DFT results

[HSE06] W2GaC (R3m), +2.4% biaxial strain in the (0001) plane: density of states N(E) averaged over approximately E_F ± 0.2 eV = 0.438 states/eV per atom, avg. Fermi velocity v_F = 6.238 10⁵ m/s, average in-plane stress (tensile positive) = 6.891 GPa
[HSE06] Ga3Co2Ir (P4/mmm) (remark: doubtful): volume per atom = 13 Å³/atom
[PET-OMat-S (machine-learned potential)] SrKSb (P4/nmm): volume per atom = 45 Å³/atom
[r2SCAN] MgNaBN2 (I-4m2): reciprocal of the direction-averaged inverse hole effective mass = 1.446 m₀
[r2SCAN] Cu8Co (I4/mmm) (remark: without LO-TO splitting): highest optical phonon frequency at Γ = 241 cm⁻¹
[HSE06] yttrium orthoaluminate (YAlO3) (R32): calculated smallest direct gap = 5.961 eV
[PET-OMat-S (machine-learned potential)] MgSc2C2 (P-3m1): formation energy from the elements = -0.2 eV/atom
[PET-OMat-S (machine-learned potential)] IrNbSi2 (Pmc21): formation energy from the elements = -0.4 eV/atom